We ran DFT-HSE06 on AgAlPbS4 in C2 and found that its average Pb-site bond length (4 nearest neighbors) is 2.526 Å. When Mg2Pb2Zn3S7 in #8 is calculated with DFT-r2SCAN, the average Pb-site bond length (4 nearest neighbors) is 2.865 Å. When PbSi4C4Sn in #8 is calculated with DFT-r2SCAN, the average Pb-site bond length (4 nearest neighbors) is 2.578 Å. We ran DFT-r2SCAN on PbSi6CGe6 in Cm and found that its average Pb-site bond length (4 nearest neighbors) is 2.642 Å.